First-principles data

Calculations on Pd2RhZn5 in I4/mmm with r2SCAN yield a V_zz(Rh) of -2.81 ×10²¹ V/m², a Rh-site field-gradient asymmetry parameter of 0.00, a V_zz(Pd) of 7.71 ×10²¹ V/m², a Pd-site field-gradient asymmetry parameter of 0.00, a magnitude of C_Q(Pd) of 123 MHz and a frequency of the uppermost Pd NQR line of 36.9 MHz.